Within LDA, the (100) surface of In3Ga2Te5 (I4/mmm) (8.6 Å film) is found to have an E_vac − EF of 4.77 eV.
A slab model of the (010) surface of Ga2PSb (~7 Å thick ({11-20} of the parent hexagonal lattice)) was studied in GGA-PBEsol, where its E_vac − EF equals 4.58 eV.
Within HSE, the (11-20) surface of Sc4Au3In (R-3m) (7.2 Å film) is found to have an E_vac − EF of 3.81 eV.
Ni3CoFe2 (010) (Cmmm) (5.2 Å thick layer) was studied in GGA-PBEsol, where its E_vac − EF equals 4.86 eV.
A (10-10) film of Fe2Ge (about 11 Å thick, with Pt for the outermost Fe) was studied in r²SCAN, where its E_vac − EF equals 4.96 eV.
Within MS0, Mg4CaBa5 (101) (P4/mmm) (12.7 Å thick layer) is found to have an E_vac − EF of 2.60 eV.
Within r²SCAN+D3(BJ), WHfN (11-20) (P3m1) (6.2 Å thick layer) is found to have an E_vac − EF of 3.30 eV.
ZnCo2Sc2 (100) (Immm) (5.9 Å thick layer) was studied in GGA-PBEsol, where its E_vac − EF equals 4.05 eV.
The (11-20) surface of CaCu2Al (R-3m) (12.6 Å film) was studied in HSE, where its E_vac − EF equals 4.00 eV.
Within GGA-PBEsol, the (11-20) surface of Co4PtNi2 (R3m) (6.4 Å film) (remark: doubtful: the cell isn't fully relaxed) is found to have an E_vac − EF of 4.73 eV.
Al2Cu3Co2 (11-20) (R3m) (6.5 Å thick layer) was studied in r²SCAN, where its E_vac − EF equals 4.37 eV.
The (100) surface of Ca2Pd2Bi (P4/mbm) (3.9 Å film) was studied in v2-sregTM, where its E_vac − EF equals 3.00 eV.
Al3ZnTi2 (100) (Cmmm) (5.8 Å thick layer) was studied in HSE12s, where its E_vac − EF equals 4.12 eV.
Within N12, a slab model of the (100) surface of AlAu2Ca2 (slab thickness of about 15 Å, surface indexed in the ordered cell) is found to have an E_vac − EF of 2.40 eV.
Al2Y4La (11-20) (R-3m) (8.0 Å thick layer) was studied in GGA-PBEsol, where its E_vac − EF equals 3.40 eV.
A (110) film of MoO2 (about 10 Å thick) was studied in rev-vdW-DF2, where its E_vac − EF equals 5.55 eV.